Crystal & Case & Theory & Remark & Energy of the segregated solute minus that of the solute on a substitutional site in bulk Mo [eV] \\
\hline
Ta at the Σ11 (113)[1-10] symmetric tilt grain boundary in bcc Mo & substituting on the most open Mo site, one solute atom per 0.99 nm² & r2SCAN & this method missed its lab check & -0.42 \\